ordered Zr₀.₈Ti₀.₂N (space group C2/m) by BLYP (remark: doubtful: it includes the strain energy of another functional's geometry) → formation energy per atom -1.6 eV/atom
Cu₃SbSe₄ (space group I4̄2m), (110)-plane biaxial strain: -1.5% by BEEF-vdW → calculated band gap 0.0 eV [measured: unstrained Cu3SbSe4 (I-42m): band gap = 0.3 eV]
Cd₃PtGa₃Ge₂ (space group P6̄2m), at 6 GPa by PBEsol → average volume per atom 18 Å^3/atom
A15 V₃Au by AM05 → formation energy per atom -0.1 eV/atom
Co₁₀NiPtAl₄ (space group Imm2), -3% strain applied along the [100] axis by SOGGA → electronic density of states near the Fermi level (within about 0.4 eV) 1.184 states/eV per atom, DOS spin polarization near E_F -61.99 %, max. atomic spin moment m_s 1.372 Bohr magnetons
W₃Au (space group Pm3̄n), +1.6% [111] uniaxial strain, lateral dimensions fixed by rev-vdW-DF2 → calculated band gap 0.0 eV
WTi₃Se₈ (space group P6̄m2) by HSE06+D3(BJ) (remark: doubtful: it includes the strain energy of another functional's geometry) → formation energy per atom -1.0 eV/atom
Rb3K2LiP2 (space group R-3m) by PET-OMat-S+D3(BJ) (machine-learned potential) → formation energy per atom -0.3 eV/atom
Po3As2 (space group R-3m) by HSE06+D3(BJ) (remark: doubtful: it includes the strain energy of another functional's geometry) → formation energy per atom 0.1 eV/atom
C15 EuRh₂, (001) biaxial strain, ε_∥ = -3.6%, ε_⊥ = 0 by PBEsol+SOC → magnetic moment 2.1 μ_B/atom
Cu₂ZnO₃ (space group P3̄m1) by r2SCAN → formation energy per atom -0.9 eV/atom
Cs₂NpI₆ (space group Fm3̄m) by sX-LDA → electron effective mass m* 1.94 m0
MnPdO₄ (space group P2₁/c) by PBEsol → formation energy per atom -1.1 eV/atom
Sr₃Zn₆Al₃PbGe₂ (space group Fmm2) by PBEsol → electronic density of states near the Fermi level (within about 0.4 eV) 0.272 states/eV per atom
Hf₁₁Ru (space group Immm) by r2SCAN → distance from ruthenium to the furthest atom in its first coordination sphere 2.902 Å
SrCu₃Si₄O₁₂ (space group Im3̄) by vdW-DF2 (remark: doubtful) → electron effective mass m* 8.82 m0
Hg₂PbSiAs₄ (space group I4̄2m) by PET-OMat-S (machine-learned potential) (remark: without LO-TO splitting) → maximum zone-center phonon frequency (no LO-TO splitting) 351 cm⁻¹
KNaLiNiO₂ (space group I4̄m2) by PET-OMat-S (machine-learned potential) → lowest q = 0 optical phonon frequency ν_opt (minus sign if imaginary) -146.2 cm⁻¹
ordered Hg₀.₅Zn₀.₅Se₀.₁₂₅S₀.₁₂₅Te₀.₇₅ (space group P1), (001)-plane biaxial strain: +3.6% by HSE06 → calculated band gap 0.4 eV
Cs2KCrF6 (space group Fm-3m) by LDA (VWN) → max. atomic spin moment m_s 2.532 Bohr magnetons
S₈O (space group Pca2₁), at 6 GPa by rev-vdW-DF2 → electron effective mass m* 1.07 m0
Li₃ErBi₂ (space group P3̄m1) by PBEsol → theoretical density 7.583 g/cm3, average nearest-neighbor distance ⟨d_NN⟩ 2.864 Å, cell length a 4.644 Å, cell parameter along the c axis 7.106 Å, average Er-site bond length (14 nearest neighbors) 3.430 Å
CuSnSb (space group I4mm) by r²SCAN+D3(BJ) → electronic density of states near the Fermi level (within about 0.2 eV) 0.415 states/eV per atom, average Fermi velocity 8.902 10⁵ m/s
ordered ScRu₂Ga₀.₅In₀.₅ (space group P4/mmm) by AM05 → electronic density of states near the Fermi level (within about 0.2 eV) 1.186 states/eV per atom